Calculated properties

Crystal, Space group, Method, Result
CaY2Cu2Al7, "R-3m, no. 166", r2SCAN meta-GGA, plasma energy 4.09 eV; RMS Fermi velocity 5.57 ×10⁵ m/s; product of resistivity and mean free path 17.4 ×10⁻¹⁶ Ω m²; smallest intraband plasma frequency 3.29 eV; highest plasma frequency ω_p in any direction 4.43 eV; ρλ product along the best axis 14.5 ×10⁻¹⁶ Ω m²
YSc3C2Te2, "P3m1, no. 156", r2SCAN meta-GGA, ΔH_f -1.02 eV atom⁻¹
BaSrSiO4, P212121, r2SCAN meta-GGA, m_e* along a 0.49 m₀; electron effective mass along the c axis 0.50 m₀; m_e* along b 0.86 m₀
Sr3Al2SbO9, "P-3m1, no. 164", r2SCAN meta-GGA, ΔH_f -2.81 eV atom⁻¹
ordered HfGe0.5Si0.5, "P21/m, no. 11", r2SCAN meta-GGA, bulk resistivity times mean free path along the axis where the product is largest 42.6 ×10⁻¹⁶ Ω m²
ScRuGe, "Pnma, no. 62", r2SCAN meta-GGA, EFG tensor eigenvalue V_zz for Sc -1.68 ×10²¹ V/m²; EFG asymmetry parameter η at the Sc site 0.27; magnitude of the Sc quadrupole coupling constant 8.96 MHz; highest zero-field quadrupole resonance frequency of the Sc nuclei 1.91 MHz; EFG tensor eigenvalue V_zz for Ru 3.39 ×10²¹ V/m²; EFG asymmetry parameter η at the Ru site 0.31
YCr4Cm3O12, "Pm, no. 6", r2SCAN+U, "m*_DOS (electrons) 3.8 m₀; 300 K effective density of conduction-band states N_C 1.9e+20 per cm³; energy of the next same-spin conduction band above the lowest conduction band 0.00 eV; absolute energy difference between the majority- and minority-spin conduction band edges 0.02 eV; effective mass (holes) 6.7 m₀; m*_DOS,h 6.8 m₀"
Hf7TiO16, P1, HSE06 hybrid DFT, theoretical band gap with SOC 4.74 eV
AgScO2, "P63/mmc, no. 194", r2SCAN meta-GGA, rigidity modulus 39.5 GPa; E 108 GPa; Poisson's ratio 0.37; ρ 5.57 g cm⁻³; bulk modulus (K) 133 GPa; A_U 7.2
TlFeMo2O8, "P-3m1, no. 164", r2SCAN+U, ΔH_f -1.79 eV atom⁻¹
La6AlSn, "P4/mmm, no. 123", r2SCAN meta-GGA, J_s 0.035 T; DOS spin polarization at E_F 1 %
AgPuS2, "P21/m, no. 11", HSE06 hybrid DFT, theoretical E_gap 2.52 eV
Pt2AuGe4, "C2/m, no. 12", r2SCAN meta-GGA, density of states at the Fermi energy 0.29 per eV per atom
SrBi2Se4, "R-3m, no. 166", r2SCAN shifted to the HSE06 gap with spin–orbit coupling, "theoretical absorption onset relative to the band gap 0.12 eV; lowest photon energy with direct absorption coefficient α_dir ≥ 10 μm⁻¹ 1.63 eV; direct absorption coefficient at 589 nm 22 per μm; ideal solar cell efficiency η (thickness L = 0.5 μm, direct absorption) 16.5 %"
Ca5Sb3, "P63/mcm, no. 193", r2SCAN+rVV10, CIELAB lightness L* 69; CIELAB a* -5; b* coordinate in CIELAB colour space -1; CIELAB chroma C* 5
SrTeSe2, "Pm, no. 6", r2SCAN+rVV10, m_e* along b 0.19 m₀; electron effective mass perpendicular to the ab plane 0.26 m₀; m_e* along a 0.90 m₀